Simulation summary

phonons alone in PBEsol, at 300 K predicts that Ce2GeSi3 (P-6m2, #187) has an electronic mean free path ℓ at T = 300 K of 6.2 nm. phonons alone in r2SCAN, at 300 K gives KIr2As2 (I4/mmm, #139) an electronic mean free path ℓ at T = 300 K of 9.3 nm. phonons alone in PBEsol, at 300 K gives Li2IrGa (F-43m) an electronic mean free path ℓ at T = 300 K of 15.7 nm. phonons alone in PBEsol, at 300 K predicts that L10 TiGa (P4/mmm, #123) has an electronic mean free path ℓ at T = 300 K of 6.7 nm. phonons alone in PBEsol, at 300 K predicts that ZrTaCN (P4/mmm, #123) has an electronic mean free path ℓ at T = 300 K of 5.0 nm. phonons alone in PBEsol, at 300 K predicts that ScTi2N3 (P-3m1, #164) has an electronic mean free path ℓ at T = 300 K of 5.7 nm. phonons alone in PBEsol, at 300 K gives CaZnGe (P6_3/mmc, #194) an electronic mean free path ℓ at T = 300 K of 22.7 nm. phonons alone in PBEsol, at 300 K predicts that LiCu2 (R-3m, #166) has an electronic mean free path ℓ at T = 300 K of 18.0 nm. phonons alone in PBEsol, at 300 K predicts that WCoP2 (P6_3/mmc, #194) has an electronic mean free path ℓ at T = 300 K of 5.1 nm. phonons alone in PBEsol, at 300 K predicts that LaSi (Cmcm, #63) has an electronic mean free path ℓ at T = 300 K of 4.5 nm. phonons alone in PBEsol, at 300 K predicts that AuCu3-type YPt3 has an electronic mean free path ℓ at T = 300 K of 10.9 nm. phonons alone in PBEsol, at 300 K predicts that Li2Ag3H (P-3m1) has an electronic mean free path ℓ at T = 300 K of 28.4 nm.